transition-state theory on r2SCAN+rVV10 run on monoclinic HfO2(-111) hydroxylated to 2.3 OH/nm² at terminal sites and 2.3 OH/nm² at bridging sites, reaction O-H* + MoCl5 → O-MoCl4* + HCl at a full inhibitor layer of (dimethylamino)trimethylsilane (bound by SiMe3(NMe2) + H* → SiC3H9* + C2H7N; 3.1 per nm²), less one molecule per cell,, supercell area 1.31 nm², p_gas = 10 Pa (remark: not checked against measurements; from a constrained structure, not a true saddle; the reference layer relaxed to a lower form; with estimated vibrations) finished: base-10 logarithm of the per-site net rate in s⁻¹ at 250 °C, assuming no competing reactions = 4.1, base-10 logarithm of the per-site net rate in s⁻¹ at 400 °C, assuming no competing reactions = 3.9, base-10 logarithm of the per-site net rate in s⁻¹ at 550 °C, assuming no competing reactions = 3.6